First-principles data

r2SCAN gives trigonal Be2Fe3Ge [P-3m1] a formation energy of 0.0 eV per atom.
r2SCAN gives orthorhombic Al2LuLaO6 [Imm2] a formation energy of -3.6 eV per atom.
r2SCAN+rVV10 gives Ca2Bi2TeCl5 [R3m] a formation energy of -1.9 eV per atom.
vdW-DF3-opt2 gives rhombohedral La2TeI2 [R-3m] a formation energy of -1.5 eV per atom.
r2SCAN+rVV10 gives trigonal SnRb2TeO6 [P-31c] a formation energy of -1.7 eV per atom.
r2SCAN+U predicts that orthorhombic FeCsO2 [Cmce] has a formation energy of -1.8 eV per atom.
r2SCAN+rVV10 predicts that monoclinic Cu3LiSe3 [C2/m] has a formation energy of -0.4 eV per atom.
r2SCAN+rVV10 predicts that RbAu(IO3)4 [C2] has a formation energy of -0.5 eV per atom.
r2SCAN gives cubic In7Au4 [P-43m] a formation energy of -0.2 eV per atom.
r2SCAN+rVV10 predicts that La2MoO6 [Ccce] has a formation energy of -3.2 eV per atom.
r2SCAN+rVV10 predicts that trigonal Eu2PBr2 [P-3m1] has a formation energy of -1.9 eV per atom.
r2SCAN+U gives rhombohedral WCeBa2O6 [R-3] a formation energy of -3.1 eV per atom.
HSE06 predicts that tetragonal InKRb2F6 [I4/m] has a formation energy of -2.8 eV per atom.
r2SCAN+U+rVV10 gives monoclinic TiFe2Cl6 [C2/m] a formation energy of -1.4 eV per atom.
PBE gives trigonal NbHfYO6 [P312] a formation energy of -3.2 eV per atom.
PBE gives orthorhombic SiH2 [Cmcm] a formation energy of 0.0 eV per atom.
r2SCAN+U predicts that orthorhombic NbMnLiO4 [Imma] has a formation energy of -2.6 eV per atom.
HSE06 predicts that monoclinic NbAu2RbTe4 [P2] (spin-restricted) has a formation energy of -0.4 eV per atom.
r2SCAN gives VGa3 [C2/m] (no spin) a formation energy of -0.1 eV per atom.
r2SCAN predicts that monoclinic CuPb2F6 [P2_1] has a formation energy of -2.3 eV per atom.
r2SCAN gives trigonal SnIr3Li4C [P3m1] a formation energy of -0.2 eV per atom.
r2SCAN gives tetragonal TiAlKO4 [I-4] a formation energy of -3.0 eV per atom.
PBEsol predicts that orthorhombic PN2H [P2_12_12_1] has a formation energy of -0.5 eV per atom.
r2SCAN+U predicts that Cs3Co2O5 [Pm] has a formation energy of -1.4 eV per atom.